First-principles data

According to DFT (r2SCAN), Si_i diffusion in wurtzite zinc oxide (space group P63mc) (+4 charge state) has a migration barrier (within the (0 0 1) plane) of 2.39 eV and a upper bound on the migration barrier (in all three dimensions) of 2.44 eV.